Computed values

Bis(cyclopentadienyl)ruthenium adsorbed on a full inhibitor layer of acetic acid (bound by AcOH + OH* → C2H3O2* + H2O; 0.7 per nm²) on model SiOCH: methylated a-SiO₂, 2.8 Si-CH₃ nm⁻², 1.4 OH nm⁻² (simulation cell cross-section 1.45 nm²) was studied in HSE06-D3(BJ)//r²SCAN+rVV10 (remark: not checked against measurements; one patch of a glass that a learned potential made; the slab may have a lower form), where its E_ads of the molecule (negative = bound) equals -0.65 eV.